First-principles data

Calculations on lead on the indium site (Pb(In)) (10-fold site) in BaLa3In2 (space group #26) (1 in every 8 substituted) with MS-PBEl (remark: doubtful: it includes the strain energy of another functional's geometry) yield an energy of substitution of -0.40 eV.

Calculations on scandium on the niobium site (Sc(Nb)) in Hf2NbC3 (space group #164) (1 in every 4 substituted) with r2SCAN+rVV10+SOC yield an energy of substitution of -0.43 eV.

Calculations on magnesium on the copper site (Mg(Cu)) in Cu2ZnGeTe4 (space group #121) (1 in every 8 substituted) with DFT-r2SCAN yield an energy of substitution of -1.03 eV.

With rVV10, we obtain for bismuth on the hafnium site (Bi(Hf)) (site 1 of 2) in Hf2ZrTaS8 (space group #10) (1 in every 4 substituted) an energy of substitution of 4.84 eV.

Calculations on indium on the mercury site (In(Hg)) (site 3 of 3) in Hg3SSe2 (space group #9) (1 in every 18 substituted) with SG4 (remark: doubtful: it includes the strain energy of another functional's geometry) yield an energy of substitution of -0.40 eV.

Calculations on carbon on the nitrogen site (C(N)) (next to 4 Sc and 1 Y) in YSc2N3 (space group #63) (1 in every 18 substituted) with rev-vdW-DF2 (remark: doubtful: it includes the strain energy of another functional's geometry) yield an energy of substitution of 4.34 eV.

Calculations on oxygen on the fluorine site (O(F)) in K3H2F (space group #71) (1 in every 5 substituted) with DFT-r2SCAN yield an energy of substitution of 4.14 eV.

With DFT-PBEsol, we obtain for molybdenum on the yttrium site (Mo(Y)) in fergusonite YNbO4 (1 in every 4 substituted) an energy of substitution of 7.55 eV.

Calculations on zirconium on the titanium site (Zr(Ti)) in TiW7 (space group #115) (1 in every 4 substituted) with DFT-r2SCAN yield an energy of substitution of 0.79 eV.

With MACE-MPA-0 (machine-learned potential), we obtain for germanium on the tin site (Ge(Sn)) in AuIn3SnSb (space group #25) (1 in every 4 substituted) an energy of substitution of 0.21 eV.

With AM05, we obtain for zirconium on the lanthanum site (Zr(La)) (9-fold site) in La4NiGa3 (space group #25) (1 in every 16 substituted) (remark: doubtful: it includes the strain energy of another functional's geometry) an energy of substitution of 0.41 eV.

Calculations on Cr substituting for Ga (site 1 of 2) in γ-GaSe (space group R3m) (1 in 14) with rVV10 yield an energy of substitution of 1.84 eV.

Calculations on gallium on the boron site (Ga(B)) in CuHg2BSe4 (space group #82) (1 in every 5 substituted) with N12 yield an energy of substitution of -1.29 eV.

With r2SCAN+rVV10, we obtain for cobalt on the copper site (Co(Cu)) in CaMg2Cu2 (space group #139) (1 in every 10 substituted) an energy of substitution of 1.21 eV.

With MACE-MPA-0 (machine-learned potential), we obtain for hafnium on the tantalum site (Hf(Ta)) in TaMnIr2 (space group #123) (1 in every 8 substituted) an energy of substitution of -0.60 eV.

Calculations on palladium on the titanium site (Pd(Ti)) in TiS2 (space group #141) (1 in every 8 substituted) with DFT-PBEsol yield an energy of substitution of 3.75 eV.